* bare Ta(110) surface, ordered monolayer of the sulfonic acid C12H26O3S (R-SO3H → RSO3* + ½ H2, R = dodecyl), 3.72 × 10¹⁴ molecules/cm², 2 per cell: rev-vdW-DF2 N_gauche in the tails 0 per cell, average number of molecule–surface bonds 2.5 per molecule, average O–Ta bond length (molecule–surface) 2.21 Å
* PH* → H* + P* on Si-terminated Mo₅Si₃(110): harmonic transition-state theory on optB88-vdW//rev-vdW-DF2 (remark: the same calculation in rev-vdW-DF2 missed its lab check on barriers; the barrier may be too low, as DFT didn't follow the whole path) log10(kf/s⁻¹) at 200 °C 11.5, log10(kf/s⁻¹) at 300 °C 11.8, log10(kf/s⁻¹) at 400 °C 12.0, log₁₀(k_−1/s⁻¹), reverse step, per site with θ = 1 for each reacting adsorbate, T = 300 °C 5.8
* aqueous-phase [Ta(C₂H₂O₃)(OH)₄]−, distorted octahedral, singlet, ligand bound by 1 alcohol O and 1 carboxyl O; ligand, in any protonation state: glycolate: ωB97M-V/SMD//B3LYP-D4 with no outer waters Wiberg bond index (WBI) of the Ta–O(alcohol) bond to the ligand 0.81, Wiberg bond order of the Ta–O(carboxyl) bond 0.42, min. Ta–O(hydroxo) Wiberg bond order (WBO) 0.76, largest Ta–O(hydroxo) Wiberg bond index 0.83
* sapphire (Al₂O₃), silicon substituting for aluminum, net magnetization 1 μB (q = -2), 0 μB (q = -3): HISS + one-dimensional multiphonon theory with HSE06 coupling (remark: one vibration describes it poorly; such values missed their lab check badly, and real capture can be far faster) direct multiphonon electron capture cross-section at 300 K, charge state -2 4.7e-23 cm²
* a 5-atom Nb cluster on Ru(0001), with a full layer of H in fcc hollows, lowest form found, unreacted with the surface: DFT-PBEsol (remark: the same calculation in r2SCAN+rVV10 missed its lab check; a larger cell may hold a lower, longer shape; rests on an intact structure that is metastable against reacting with the surface; the program warned about an electronic state) average binding energy per atom of the supported cluster, free-atom reference (positive = bound) 6.31 eV
* Nb₄N₃ (I4/mmm), zinc diffusion by exchange with a vacancy, substitutional on the Nb site, paired with V_Nb: DFT-r2SCAN (remark: not checked against measurements; activation energies built on it missed their lab check) migration barrier within the (001) plane 3.71 eV, Em (3D), upper bound 4.33 eV, maximum saddle-point energy of the dopant-moving jumps, with the lowest dopant–vacancy pair as zero 1.30 eV
* Ti substituting for Si at the coincidence interface of tetragonal WSi2(110) with Ti-terminated TiN(111), 1 solute per 0.71 nm², 4:9 surface unit cell match, twist angle 0.2°, TiN strain 1.2% and 0.4%: DFT-r2SCAN (remark: this method missed its lab check; an idealized interface, with no sites tried inside the TiN; the conductor would break within itself first) change in ideal work of separation per segregant atom, Rice-Wang thermodynamic model, segregant on the WSi₂ fracture surface (negative if embrittling) -1.06 eV, change in Griffith work of interfacial separation due to the solute, per unit area, solute on the WSi₂ free surface after cleavage -0.24 J/m²
* In substituting for Nb in amorphous NbN, mean value over the sites sampled: PBEsol on r2SCAN geometries (remark: not checked against measurements; a learned potential made the glass; some hops differ from the host atom's; some hops end in hardly any well; sites were chosen for an easy hop of the host's atom) vacancy-assisted diffusion activation energy measured from the Nb self-diffusion value (difference of migration barriers, less the binding to the vacancy) -1.58 eV
* diamond (C), oxygen-vacancy complex, net magnetization 0 μB (q = +2), 1 μB (q = +1): DFT-r2SCAN (remark: may be a broken-symmetry spin state; one charge would lose its carrier to a band; such values missed their lab check) free-to-bound emission linewidth at 0 K (electron capture in charge state +2) 0.24 eV
* rutile TiO₂, platinum substituting for titanium, charge +2, spin 1, about C1 symmetry, nucleus: O with 3 Ti at 1.96 to 1.97 Å, 2.76 Å from the atom with the most spin, mean of 3 alike: DFT-HSE06 ¹⁷O HFC principal value Aii (lowest in magnitude) -0.17 MHz, ¹⁷O A-tensor eigenvalue of intermediate magnitude -1.10 MHz, largest-magnitude principal value of the ¹⁷O hyperfine tensor -5.92 MHz, core contribution to the ¹⁷O Fermi contact term 1.72 MHz
* interstitially incorporated Ga in amorphous TaC, relaxation started from the biggest holes in the network, averaged over sites: PBEsol on r2SCAN geometries (remark: the same calculation in r2SCAN missed its lab check; a learned potential made the glass; the glass settled further at some sites; an estimate, as the glass settled further at some sites; a lower path may be missing; other atoms move most in some hops; single hops understate the barrier to diffusion) solution energy at the saddle point of the lowest-barrier hop, relative to bulk Ga 1.93 eV
* amorphous InGaZnO_x (In/Ga/Zn molar ratio 5/1/3), In atom (bonded to 4 O; to 5 O without the defect; 2.58 Å from the defect) at an O vacancy (charge +2; the missing O was bonded to 2 In and 2 Zn; nearest metals Zn at 2.4 Å, In at 2.6 Å, Zn at 2.6 Å, In at 2.7 Å and In at 3.3 Å): HSE06 on r2SCAN geometries (remark: such values missed their lab check, which had only other elements; a learned potential made the glass; includes a lasting rearrangement of the glass) C_Q(¹¹⁵In) 227 MHz
* N vacancy with added H and F near the interface of Al2O3 on GaN(0001), Al₂O₃/GaN interface 1, gallium-polar (0001) orientation of the GaN, 1.5 Å into the GaN: DFT-HSE06 (remark: one site in one model; this method missed its lab check) Fermi-contact term A_iso for Ga-69, atom of highest spin density, q = 0 2656.0 MHz
* the reaction Sc(acac)3* → Sc(CH3C(O)CHC(CH2)O)(acac)2* + H* on Al/Sc-terminated Al3Sc(111) precovered with 3.4 C2H5 per nm², 2.03 nm² cell, acac: acetylacetonate: harmonic transition-state theory on r2SCAN+rVV10//rev-vdW-DF2 (remark: the same calculation in rev-vdW-DF2 missed its lab check on clean surfaces' barriers; any barrier to entering the layer is left out; may be too fast, as any rise to the separated fragments isn't counted) log10 of the reactive sticking probability at 300 °C, assuming no blocking by the layer -4.9
* gaseous Si(OMe), name: methoxosilicon: G0W0@ωB97X-D3(BJ)//ωB97X-D3(BJ) (remark: not checked against measurements) binding energy of occupied level 1 counted down from the HOMO, degenerate levels counted once 6.9 eV, binding energy of occupied level 2 counted down from the HOMO, degenerate levels counted once 10.8 eV, binding energy of occupied level 3 counted down from the HOMO, degenerate levels counted once 11.6 eV, binding energy of occupied level 4 counted down from the HOMO, degenerate levels counted once 11.9 eV, binding energy of occupied level 5 counted down from the HOMO, degenerate levels counted once 12.7 eV, binding energy of occupied level 6 counted down from the HOMO, degenerate levels counted once 13.2 eV
* inward diffusion of H at the Al/Rh-terminated RhAl(110) surface, the most weakly bound atom of an adsorbed layer of 10.6 H atoms/nm² (8 per cell), with the others left on the surface, from its most stable site up to 2.15 Å deep to that 2.15 to 4.3 Å deep: r2SCAN+rVV10 on rescaled rev-vdW-DF2 geometries (remark: not checked against measurements; not the effective barrier, as the route passes a lower minimum that would trap the atom) saddle-point energy relative to the initial site, ZPE not included 0.51 eV
* Ni_Al at the Al₃Sc(111)/α-quartz SiO₂(0001) coincidence interface with O-terminated SiO₂, 1 solute per 0.87 nm², 3:4 surface unit cell match, twist angle 30°, SiO₂ strain 1.7% and 1.7%: DFT-r2SCAN (remark: this method missed its lab check; an idealized interface, with no sites tried inside the SiO2; the partner has distorted; a lower structure may exist; the conductor would break within itself first; the fracture surfaces are metastable; the bare oxygen-rich face may have a lower form) change in ideal work of separation per segregant atom, Rice-Wang thermodynamic model, segregant on the Al₃Sc fracture surface (negative if embrittling) 1.26 eV, change in Griffith work of interfacial separation due to the solute, per unit area, solute on the Al₃Sc free surface after cleavage 0.23 J/m²
* a-In-Zn-O (cation ratio In:Zn = 5:1), 20 O atoms (those within 4 Å of the defect) at an O vacancy with one H 4.1 Å away (charge +1; as H on metal; the missing O was bonded to 4 In; the metals nearest to the vacant site are In at 2.2 Å, In at 2.3 Å, In at 2.5 Å, In at 2.7 Å and Zn at 2.9 Å): DFT-r2SCAN (remark: not checked against measurements; a learned potential made the glass; without the cell's charged background, about 0.2 eV higher per unit of positive charge) mean initial-state ΔEB(O 1s) relative to the same atoms with no defect 0.05 eV
* 2H-MoS₂, fluorine substituting for sulfur complexed with carbon substituting for sulfur, 2H polytype, at the measured lattice, charge 0, C3v symmetry, local vibrational mode: the 2nd highest of 2, 2-fold degenerate: DFT-r2SCAN proportion of the vibrational mode's kinetic energy localised on the carbon of the defect 0.93
* gas-phase formation of Zr(PH₂)Cl₃ and HCl from ZrCl₄ and PH₃ by protonolysis: PBE0-D3(BJ)//ωB97X-D3(BJ) (remark: the same calculation in ωB97M-V missed its lab check on activation energies; the saddle lies below the separated products) activation enthalpy at 298 K relative to the separated reactants on the singlet surface 126.1 kJ mol⁻¹
* Cl-terminated Si(100)-(2×1) with 3.4 Cl per nm² replaced by F, one impact of a neutral 25 eV Ar atom, vertical incidence, aimed 0.1 Å from the highest Si, line passing 0.58 Å from an F at z = +1.5 Å and 0.10 Å from an Si at z = 0 (z up from the top), slab 0 K, at the projectile's peak force: RPBE on r2SCAN geometries (remark: not checked against measurements; one trajectory, not a mean) P.E. w.r.t. the resting slab and a non-interacting projectile 9.14 eV
* amorphous InGaZnO_x (In/Ga/Zn molar ratio 1/3/6), O atom (of a hydroxyl; neighbours Zn at 1.97 Å (which has 4 O), Zn at 2.07 Å (4 O), In at 2.34 Å (6 O); H at 0.993 Å; 0.99 Å from the defect) at interstitial H (charge +1; as a hydroxyl; nearest metals Zn at 2.3 Å, Zn at 2.4 Å, Zn at 2.5 Å, Zn at 2.6 Å and In at 2.8 Å): DFT-r2SCAN (remark: such values missed their lab check; a learned potential made the glass; includes a lasting rearrangement of the glass) NQCC C_Q for ¹⁷O -4.14 MHz, EFG tensor asymmetry 0.33
* single Hf atom adsorbed on monolayer 1T-HfS₂: r2SCAN+rVV10 (remark: this method missed its lab check on metal adatoms; may depend on the cell and k-mesh) energy change on adsorbing an isolated atom on the surface (negative if bound) -4.856 eV
* freestanding 2H-phase WS₂ monolayer with one S atom replaced by F under 4% in-plane biaxial tension: r2SCAN+rVV10 (remark: such values missed their lab check) (+1/0) thermodynamic transition level above the valence band edge 0.32 eV, (+1/0) thermodynamic transition level below the conduction band edge 0.69 eV, position of the +1/0 defect transition level relative to E_vac -5.37 eV